Calculated properties

PBE+D4 run on hexagonal ordered K0.5Li0.5Te (space group P63/mmc), pressurized to 2 GPa finished: lowest optical phonon frequency at Γ (imaginary shown as negative) = -44.68 1/cm
DFT (PBEsol) run on monoclinic CuInF4 (space group C2/m), -2.4% biaxial strain in (001), no Poisson relaxation finished: lowest optical phonon frequency at Γ (imaginary shown as negative) = -40.14 1/cm
DFT-LDA run on rhombohedral InBSb2 (space group R3m) finished: lowest optical phonon frequency at Γ (imaginary shown as negative) = 40.93 1/cm
DFT (PBE) run on SnSiGe2 (space group I-42d), +2% uniaxial strain along [001], other dimensions held finished: lowest optical phonon frequency at Γ (imaginary shown as negative) = 66.17 1/cm